Simulation summary

[r2SCAN with spin–orbit coupling] intermetallic CrZn₈ (I4/mmm, no. 139): orbital contribution to the Cr magnetic moment with spins oriented along the c axis = -0.015 μ_B, orbital moment per Cr atom (M ∥ a) = -0.018 μ_B
[r2SCAN with spin–orbit coupling] Sr₂InRuO₆ (strontium indium ruthenium oxide) (Fm3̄m, no. 225): orbital contribution to the Ru magnetic moment with spins oriented along the c axis = -0.022 μ_B, orbital moment per Ru atom (M ∥ a) = -0.020 μ_B
[DFT (r2SCAN)] intermetallic ScHf₂Zn (I4/mmm, no. 139): C11 = 161 GPa, C12 = 46.4 GPa, C13 = 73.3 GPa, C33 = 132 GPa, C44 = 85.7 GPa, C66 = 66.4 GPa
[r2SCAN with spin–orbit coupling] Bi₂Ge₂Te₅ (R3m, no. 160), holes (remark: The undoped crystal's own electrons and holes change the coefficient by 10 μV/K or more up to 10¹⁹ per cm³ at 300 K, up to 10²⁰ at 600 K and up to 10²⁰ at 900 K, and the second set's often at heavier doping and lower temperature too. Those values, of which some even have their sign reversed, hang on the overlap, and on giving electrons and holes the same relaxation time. r2SCAN can close a real gap. HSE06 gives these bands no gap): maximum power factor per unit relaxation time (PF/τ) at 300 K = 2.4 ×10¹⁰ W/(m K² s), maximum power factor per unit relaxation time (PF/τ) at 600 K = 2.3 ×10¹⁰ W/(m K² s), maximum power factor per unit relaxation time (PF/τ) at 900 K = 5.8 ×10¹⁰ W/(m K² s)
[r2SCAN with HSE06 band edges] MgZn₂N₂ (magnesium zinc nitride) (P3̄m1, no. 164), point defect Al_Zn, atomic chemical potentials pinned by the products of host decomposition: formation energy for EF in the middle of the band gap = 0.15 eV
[r2SCAN with spin–orbit coupling] VRh₄Ge₂ (vanadium rhodium germanide) (R3̄m, no. 166): MAE per unit volume = 0.052 MJ/m³, anisotropy energy E_ani = 0.033 meV per magnetic atom
[DFT (r2SCAN)] intermetallic FeIrPd (P4/nmm, no. 129), recoil-free γ-ray resonance absorption by iridium-193: quadrupole splitting ΔEQ of Ir = 0.51 mm/s, EFG Vzz (Ir) = 3.09 ×10²¹ V/m², asymmetry parameter η of the Ir EFG tensor = 0.64
[HSE06 with spin–orbit coupling] junction between In₀.₂₅Al₀.₅₆₂₅Ga₀.₁₈₇₅N and GaN on a (0001) GaN substrate (remark: the electron barrier from the first layer into the second missed its lab check): conduction band offset (second layer relative to the first layer) = 0.150 eV